Cs5AuAs2 (R-3m) by mBJ -> hole mass (harmonic mean over directions) 0.922 m_e
MgCd2ZnTe4 (Cm) by DFT-LDA -> hole mass (harmonic mean over directions) 0.239 m_e
LaYSi2O7 (C2) by mBJ (remark: doubtful) -> hole mass (harmonic mean over directions) 2.977 m_e
CaLi4P2 (C2/m) by r2SCAN meta-GGA -> hole mass (harmonic mean over directions) 0.443 m_e
Ba2SrB2O6 (C2/m) by r2SCAN meta-GGA (remark: doubtful) -> hole mass (harmonic mean over directions) 1.965 m_e
BaSbAsO6 (P312) by r²SCAN+rVV10 (remark: doubtful) -> hole mass (harmonic mean over directions) 3.079 m_e
InAl4GaSe5S (Cm) by mBJ -> hole mass (harmonic mean over directions) 0.575 m_e
Ta2RuPdSn2 (I-42d) by DFT (PBEsol) (remark: doubtful) -> hole mass (harmonic mean over directions) 0.971 m_e
CuAgHPS4 (P1) by DFT (PBEsol) (remark: doubtful) -> hole mass (harmonic mean over directions) 1.310 m_e
SrPb2Te3 (C2/m) by r2SCAN meta-GGA -> hole mass (harmonic mean over directions) 0.203 m_e
NaLi3O4 (Cm) by r2SCAN meta-GGA (remark: doubtful) -> hole mass (harmonic mean over directions) 2.305 m_e
KLaHfZrO6 (Cm) by mBJ (remark: doubtful) -> hole mass (harmonic mean over directions) 3.073 m_e
Sn2HfSiO6 (R3) by r2SCAN meta-GGA -> hole mass (harmonic mean over directions) 0.470 m_e
YSc4N5 (C2/m) by r2SCAN meta-GGA -> hole mass (harmonic mean over directions) 0.356 m_e
Ga6As4PSb (P1) by r2SCAN meta-GGA -> hole mass (harmonic mean over directions) 0.130 m_e, energy of mixing from Ga6P5Sb and Ga6As5Sb in the Cm structure 7.985 meV/atom
LaCmCl6 (P-6) by r2SCAN meta-GGA -> hole mass (harmonic mean over directions) 2.100 m_e, shear modulus (Hill average) 19.67 GPa, Young's modulus (Hill average) 50.43 GPa, highest zone-centre vibration of the computed cell 259.6 cm⁻¹, largest spin moment on one atom 6.534 μB, energy of mixing from CmCl3 and LaCl3 in the P63/m structure 3.829 meV/atom
La3BiIn4O12 (Pm) by r2SCAN meta-GGA -> hole mass (harmonic mean over directions) 2.834 m_e, energy of mixing from BiInO3 and LaInO3 in the Pnma structure 2.291 meV/atom
MgZnIn2Si2N6 (P1) by r2SCAN meta-GGA (remark: doubtful) -> hole mass (harmonic mean over directions) 0.905 m_e
Mg2CdZnSe4 (P3m1) by mBEEF -> hole mass (harmonic mean over directions) 0.512 m_e
SrCaGe (P4/nmm) by r2SCAN meta-GGA -> hole mass (harmonic mean over directions) 0.434 m_e
Bi2S2Se (Immm) by DFT-LDA (remark: doubtful) -> hole mass (harmonic mean over directions) 0.246 m_e
WSTe (R3m), two-dimensional structure, 4-layer slab by rVV10 (remark: doubtful: the gap is so narrow that the bands may be inverted) -> hole mass (harmonic mean over directions) 0.446 m_e
HfSSe (C2/m), sheet, 1 layer by DFT-LDA -> hole mass (harmonic mean over directions) 0.178 m_e
Au2AlGaGe2Se8 (C2) by DFT (PBEsol) -> hole mass (harmonic mean over directions) 0.196 m_e, energy of mixing from AuGaGeSe4 and AuAlGeSe4 in the I-4 structure 0.033 meV/atom
Ba2HgO3 (C2/c) by r2SCAN meta-GGA (remark: doubtful) -> hole mass (harmonic mean over directions) 3.714 m_e
SnGeO3 (R-3) by r2SCAN meta-GGA (remark: doubtful: differences from other cells or methods may come from unequal k-meshes, smearings or other settings) -> hole mass (harmonic mean over directions) 0.502 m_e
MgMoF6 (C2/m) by HSE03 (remark: doubtful) -> hole mass (harmonic mean over directions) 6.538 m_e
AgCoCl3 (Cmc21) by r²SCAN+D3(BJ) (remark: not the ground state) -> hole mass (harmonic mean over directions) 2.195 m_e, largest spin moment on one atom 2.543 μB
MgAc2O4 (I4/mmm) by SOGGA -> hole mass (harmonic mean over directions) 1.501 m_e
CuAg3Zn2Si2S8 (C2) by r2SCAN meta-GGA -> hole mass (harmonic mean over directions) 1.005 m_e, energy of mixing from Cu2ZnSiS4 and Ag2ZnSiS4 in the I-4 structure 5.276 meV/atom
gallium fluoride (GaF3) (R-3m) by TASK (remark: doubtful) -> hole mass (harmonic mean over directions) 2.565 m_e
AlOCl (Pca21), sheet, 2 layers by DFT-LDA -> hole mass (harmonic mean over directions) 1.347 m_e